Simulation summary

r²SCAN on HSE06 geometries run on A-La2O3, Zn_La center, charge -2, spin 1/2, about Cs symmetry, nucleus: La with 7 O at 2.38 to 2.82 Å, 3.73 Å from the atom with the most spin, mean of 3 alike (remark: this charge is never the stable one; the isotropic part lacks core polarization) finished: isotropic part of the ¹³⁹La hyperfine tensor = 28.9 MHz, anisotropic ¹³⁹La hyperfine coupling constant b (A∥ = a + 2b) = 5.07 MHz